First-principles data

## Ba3AlAs3 (Cmce, No. 64)
r²SCAN+rVV10 results
calculated density: 4.86 g/cm^3
energy above the convex hull of competing phases: -43 meV/atom
energy of cohesion: 4.09 eV atom⁻¹
expt.: density = 4.87 g/cm³ (orthorhombic, 200 K, from X-ray cell)

## Al2SeS2 (I41md, No. 109)
r²SCAN+rVV10 results
calculated density: 2.72 g/cm^3
energy above the convex hull of competing phases: 20 meV/atom
energy of cohesion: 4.42 eV atom⁻¹

## anatase-type ZrO2
DFT (r2SCAN) results
calculated density: 4.75 g/cm^3
energy above the convex hull of competing phases: 48 meV/atom
energy of cohesion: 7.48 eV atom⁻¹
expt.: ZrO2 (monoclinic, P21/c): cohesive energy = 7.562 eV per atom (0 K); ZrO2 (phase not stated): density = 5.8 g/cm³ (fused material)

## Cs2NaSbCl6 double perovskite (Fm-3m, No. 225)
r²SCAN+rVV10 results
calculated density: 3.41 g/cm^3
energy above the convex hull of competing phases: -4 meV/atom
energy of cohesion: 3.19 eV atom⁻¹

## InSe (I4/mmm)
DFT (r2SCAN) results
calculated density: 6.43 g/cm^3
energy above the convex hull of competing phases: 76 meV/atom
energy of cohesion: 3.07 eV atom⁻¹
expt.: InSe (phase not stated): density = 5560 kg/m³

## Ca17MgGa18Se18S27 (P3m1, No. 156)
vdW-DF-cx results
calculated density: 3.66 g/cm^3
energy above the convex hull of competing phases: 34 meV/atom

## Mn4Co8Ga3Si (R-3m, No. 166)
DFT (r2SCAN) results
calculated density: 8.55 g/cm^3
energy above the convex hull of competing phases: 1 meV/atom
energy of cohesion: 4.29 eV atom⁻¹
density of states at the Fermi energy: 0.50 per eV per atom

## Cu3FeS4 (I-42m, No. 121)
hybrid DFT (HSE06) results
calculated density: 4.28 g/cm^3
energy above the convex hull of competing phases: 86 meV/atom
expt.: Cu3FeS4 (idaite): density = 4.2 g/cm³ (specific gravity)